rev-vdW-DF2 run on surface reaction CHCHCHCHC(ads) + O(ads) → CCHCHCHC(ads) + OH(ads) on Ru(10-15) (remark: not checked against measurements) finished: energy change of the surface reaction, each species adsorbed on its own = -0.33 eV
rev-vdW-DF2 run on SiOCH3 on Si-terminated HfSi(210) (b < c < a setting) (remark: this method missed its lab check) finished: formation energy relative to CH4(g), H2O(g), SiH4(g) and H2(g) = -0.21 eV
rev-vdW-DF2 run on reaction Ti(CH3CH(CH3)OH)(CH3CH(CH3)O)2(NH)* → Ti(CH3CH(CH3)O)2(NH)* + CH3CH(CH3)OH* on N/Ti-terminated TiN(100) finished: transition-state Ti–O bond length for the bond being broken = 3.68 Å, absolute value of the transition-state imaginary frequency, frozen slab = 29 cm^-1, net Bader charge on the adsorbate in the activated complex = -0.61 e, ZPE correction to the forward barrier = -0.03 eV
ωB97M-V//ωB97X-D3(BJ) run on bond cleavage in gaseous SiHClBrI⁻ yielding SiClBrI⁻ and a neutral H atom (remark: not checked against measurements) finished: E_diss at 0 K = 1.60 eV
RPBE//rev-vdW-DF2 run on Zn(C2H5)F adsorbed on Mo(110) (remark: the same calculation in rev-vdW-DF2 missed its lab check; some starts fell apart, so it may be short-lived) finished: adsorption energy ΔE_ads (exothermic negative) = -0.53 eV, ΔE_f [Zn(s), CH4(g), HF(g), H2(g) reference] = 1.13 eV
HSE06 on r2SCAN+rVV10 geometries run on HfO2 with the monoclinic P21/c structure, In acceptors on 12.5% of the cation sublattice, O-site vacancies (3.12%) providing charge compensation, zero pressure, one Hf28In4O62 SQS (remark: not checked against measurements) finished: E − E_Pca2_1 = -65.0 meV per formula unit
RPBE on rescaled r2SCAN geometries run on RuAl [Pm-3m], free-standing 0.75 nm thick (100) film, 5 atomic layers, both faces Al-terminated, with 5.6 H atoms/nm² adsorbed in an ordered layer on the top face, 300 K, current along [011] (remark: not checked against measurements) finished: ballistic electrical conductance per unit transverse length = 5.18 G₀/nm, ballistic conductance per unit area = 0.532 ×10¹⁵ S/m², area-normalized ballistic conductance relative to bulk = 0.401, ratio of electrical conductivity to that of the bulk for a common constant relaxation time = 0.374, ballistic conductance ratio G/G_clean (same crystallographic direction) = 1.15
HSE06 on r2SCAN geometries run on a-InGaO (In:Ga = 1:1), O atom (bonded to 1 In and 2 Ga; 3.85 Å from the defect) at interstitial H (charge -1; as a hydroxyl; nearest metals In at 2.4 Å, In at 2.5 Å, Ga at 2.8 Å, In at 2.9 Å and In at 3.0 Å) (remark: such values missed their lab check; a learned potential made the glass; it may ionize in a larger cell; metals trap two of the electrons, and in HSE06 such forms are almost never as stable as charge +1; includes a lasting rearrangement of the glass) finished: ¹⁷O quadrupole coupling C_Q (eQV_zz/h) = 4.20 MHz
HSEsol run on alpha-aluminium oxide [R-3c], substitutional fluorine on the oxygen site complexed with a vacant aluminum site, global-minimum configuration found for each charge state (remark: the supercell may bias an open shell's anisotropy; not checked against measurements) finished: P_min (q = 0), lowest principal value of the elastic dipole tensor P_ij (P > 0 for expansion) = 3.2 eV, intermediate eigenvalue of the elastic dipole tensor in charge state 0 (positive for lattice expansion) = 6.4 eV, highest principal component of the elastic dipole tensor, P_max (charge state 0, positive for expansion of the host) = 7.9 eV
r2SCAN+rVV10//rev-vdW-DF2 run on IrF2/IrSi(011), Si-terminated, axes b < a < c (remark: the same calculation in rev-vdW-DF2 missed its lab check; some starts fell apart, so it may be short-lived) finished: ΔE_f (vs. Ir(s), HF(g), H2(g)) = 0.84 eV
detailed balance with unit sticking on r2SCAN+rVV10//rev-vdW-DF2 run on Al(CH3)2Cp adsorbed on Al/Ni-terminated NiAl(110) (remark: the same calculation in rev-vdW-DF2 missed its lab check on binding energies) finished: log10 of the desorption rate constant in s⁻¹ at 200 °C = 2.0, log10 of the desorption rate constant in s⁻¹ at 300 °C = 5.0, log10 of the desorption rate constant in s⁻¹ at 400 °C = 7.0
r2SCAN+rVV10 run on Al-substituted polar orthorhombic HfO2 with Al on 12.5% of cation sites and 3.12% of the O sites vacant to compensate it, (001)-oriented film, ε = -2% (biaxial), one Hf28Al4O62 special quasirandom structure, monodomain, x1 along the long cell axis, x3 along P referenced to fluorite (remark: not checked against measurements; a more distorted form of the stress-free polar phase is lower) finished: piezoelectric charge constant d33,f of a clamped film, perpendicular to the film plane = -4.43 pm/V